Simulation summary

crystal	system	functional	remark	bond strength (BDE, 0 K) [eV]
gas-phase dissociation NbCl5(OMe2) → NbCl4(OMe2) + Cl	-	B2GP-PLYP-D3(BJ)//ωB97X-D3(BJ)	not checked against measurements	2.99
gas-phase dissociation TaO(OH)(OtBu)2 → TaO(OtBu)2 + OH	-	B2GP-PLYP-D3(BJ)//ωB97X-D3(BJ)	not checked against measurements	5.53
the gas-phase dissociation Pt(OH)(dmap) → Pt(OH) + dmap	dmap: 1-dimethylamino-2-propoxo	ωB97M-V//ωB97X-D3(BJ)	not checked against measurements	4.06
gas-phase dissociation SnF(hmds) → Sn(hmds) + F	hmds: bis(trimethylsilyl)amido	ωB97M-V//ωB97X-D3(BJ)	not checked against measurements	5.28
the gas-phase dissociation SbCl2(OSiMe3) → SbCl2 + OSiMe3	-	B2GP-PLYP-D3(BJ)//ωB97X-D3(BJ)	not checked against measurements	3.98
gas-phase decomplexation of pyridine from Fe(CO)3(py)	py: pyridine	r2SCAN-D4//ωB97X-D3(BJ)	not checked against measurements	1.53
gas-phase dissociation GeCl3(NMe2) → GeCl3 + NMe2	-	CCSD(T)//ωB97X-D3(BJ)	not checked against measurements	3.25
gas-phase dissociation ScCl2(NMe2) → ScCl2 + NMe2	-	r2SCAN-D4//ωB97X-D3(BJ)	not checked against measurements	3.82
gas-phase dissociation MgH(NEt2) → MgH + NEt2	-	r2SCAN-D4//ωB97X-D3(BJ)	not checked against measurements	2.79
the gas-phase dissociation PdCp(NH2) → PdCp + NH2	-	CCSD(T)//ωB97X-D3(BJ)	not checked against measurements; some of this molecule's thresholds have a large triples correction; a structure keeps a stray imaginary mode	2.49
gas-phase dissociation RhCp(NCMe) → RhCp + MeCN	NCMe: acetonitrile	PBE0-D3(BJ)//ωB97X-D3(BJ)	not checked against measurements	1.59
gas-phase dissociation Ta(CH2SiMe3)Cl4 → TaCl4 + CH2SiMe3	-	B2GP-PLYP-D3(BJ)//ωB97X-D3(BJ)	not checked against measurements	2.76